Computed values

| Crystal | Space group | Functional | Stabilisation of the most favourable collinear or non-collinear magnetic structure with respect to FM [meV per magnetic atom] |
|---|---|---|---|
| KNaFe2AuO3 | C2 | r²SCAN | 203 |
| Fe4MnMgO8 | C2/m | r2SCAN+U | 265 |
| CdI2-type VCl2 | P-3m1 | r2SCAN+U+rVV10 | 33 |
| VMnMgTe3 | P-6c2 | r2SCAN+rVV10 | 99 |